Calculated properties

hexagonal gallium mononitride (-0.75% equibiaxial strain in (0001)) was studied in PBEsol, where its lowest Γ-point phonon frequency excluding acoustic modes (imaginary reported as negative) equals 136.1 cm^-1, its relative permittivity ε_r (electronic contribution, averaged over directions) equals 5.783 and its mean long-wavelength refractive index equals 2.405. As measured, unstrained GaN (wurtzite, P63mc) has an electronic permittivity of 5.35 (high-frequency) and a refractive index of 2.33 (visible range). Within PET-MAD-S 1.6 (machine-learned potential), copper indium selenide (CuInSe2) (P3m1, trigonal) (+2% equibiaxial strain in (0001)) is found to have a lowest Γ-point phonon frequency excluding acoustic modes (imaginary reported as negative) of 34.16 cm^-1. NbCo2Ru intermetallic (P4/mmm, tetragonal) was studied in SevenNet-0 (machine-learned potential), where its lowest Γ-point phonon frequency excluding acoustic modes (imaginary reported as negative) equals 90.28 cm^-1. Within PBEsol, YGaInN3 (yttrium gallium indium nitride) (P3m1, trigonal) is found to have a lowest Γ-point phonon frequency excluding acoustic modes (imaginary reported as negative) of 79.18 cm^-1, a relative permittivity ε_r (electronic contribution, averaged over directions) of 9.787 and a mean long-wavelength refractive index of 3.128. Within PBEsol, barium orthoplumbate (Ba2PbO4) (Pbam, orthorhombic) (lattice parameters set to Sr2PbO4 values) is found to have a lowest Γ-point phonon frequency excluding acoustic modes (imaginary reported as negative) of 57.12 cm^-1, a relative permittivity ε_r (electronic contribution, averaged over directions) of 5.045 and a mean long-wavelength refractive index of 2.246. HfTiVN3 (hafnium titanium vanadium nitride) (P-3m1, trigonal) was studied in PET-OMAD-S (machine-learned potential), where its lowest Γ-point phonon frequency excluding acoustic modes (imaginary reported as negative) equals 89.76 cm^-1. Within r2SCAN, a sheet of SnSe (+4.8% biaxial strain in its plane) is found to have a lowest Γ-point phonon frequency excluding acoustic modes (imaginary reported as negative) of 55.91 cm^-1. Within PBEsol, BaPbZr2O6 (barium lead zirconium oxide) (Pmm2, orthorhombic) (-3% equibiaxial strain in (001)) is found to have a lowest Γ-point phonon frequency excluding acoustic modes (imaginary reported as negative) of 52.74 cm^-1, a relative permittivity ε_r (electronic contribution, averaged over directions) of 5.413 and a mean long-wavelength refractive index of 2.327. Al2Ga2AsSb3 (P-4m2, tetragonal) was studied in PBEsol, where its lowest Γ-point phonon frequency excluding acoustic modes (imaginary reported as negative) equals 51.87 cm^-1. Nb8Ni2GaSi (niobium nickel gallium silicide) (P422, tetragonal) was studied in PET-OMat-S (machine-learned potential), where its lowest Γ-point phonon frequency excluding acoustic modes (imaginary reported as negative) equals 105.0 cm^-1. Ga5ScN6 (gallium scandium nitride) (R3, rhombohedral) was studied in GFN1-xTB (tight binding), where its lowest Γ-point phonon frequency excluding acoustic modes (imaginary reported as negative) equals 84.09 cm^-1. CoPdCu intermetallic (P3m1, trigonal) was studied in MACE-MPA-0 (machine-learned potential), where its lowest Γ-point phonon frequency excluding acoustic modes (imaginary reported as negative) equals 91.84 cm^-1. Within GFN1-xTB (tight binding), rock-salt titanium(IV) carbide (Fm-3m, cubic) (+3% equibiaxial strain in (111)) is found to have a lowest Γ-point phonon frequency excluding acoustic modes (imaginary reported as negative) of 326.8 cm^-1. Within SevenNet-l3i5 (machine-learned potential), Cu3Au-type Rh3Hf (-3.6% equibiaxial strain in (001)) is found to have a lowest Γ-point phonon frequency excluding acoustic modes (imaginary reported as negative) of 83.70 cm^-1. Within PBEsol, GaCuSTe (R3m, rhombohedral) (+2% axial strain along [0001] at fixed cross-section) is found to have a lowest Γ-point phonon frequency excluding acoustic modes (imaginary reported as negative) of 50.91 cm^-1. lithium hexafluoroarsenate(V) (LiAsF6) (R-3, rhombohedral) (sheared by +3.38% between the [11-20] and [1-100] axes) was studied in PBEsol, where its lowest Γ-point phonon frequency excluding acoustic modes (imaginary reported as negative) equals 80.76 cm^-1, its relative permittivity ε_r (electronic contribution, averaged over directions) equals 2.059 and its mean long-wavelength refractive index equals 1.435. Within CHGNet 0.3.0 (machine-learned potential), CuPt-ordered GaInSb2 is found to have a lowest Γ-point phonon frequency excluding acoustic modes (imaginary reported as negative) of 25.18 cm^-1. Se (P3121) (at 1.5 GPa) was studied in r2SCAN+rVV10+SOC, where its lowest Γ-point phonon frequency excluding acoustic modes (imaginary reported as negative) equals 123.9 cm^-1. MgAgZnSb (magnesium silver zinc antimonide) (F-43m, cubic) was studied in SevenNet-l3i5 (machine-learned potential), where its lowest Γ-point phonon frequency excluding acoustic modes (imaginary reported as negative) equals 53.13 cm^-1. yttrium sesquioxide (Y2O3) (R3m, rhombohedral) was studied in r2SCAN, where its lowest Γ-point phonon frequency excluding acoustic modes (imaginary reported as negative) equals 107.2 cm^-1. Within PBEsol, MgCdS2 (R3m) (+3% biaxial strain in the (10-10) plane) is found to have a lowest Γ-point phonon frequency excluding acoustic modes (imaginary reported as negative) of 59.95 cm^-1. In5N2Sb2As (C2, monoclinic) was studied in PET-MAD-S 1.6 (machine-learned potential), where its lowest Γ-point phonon frequency excluding acoustic modes (imaginary reported as negative) equals 54.19 cm^-1. Ga2AlP3 (P3m1) was studied in r2SCAN, where its lowest Γ-point phonon frequency excluding acoustic modes (imaginary reported as negative) equals 54.21 cm^-1. Within MACE-MPA-0 (machine-learned potential), CoMnNiS4 (Imma) is found to have a lowest Γ-point phonon frequency excluding acoustic modes (imaginary reported as negative) of 100.0 cm^-1.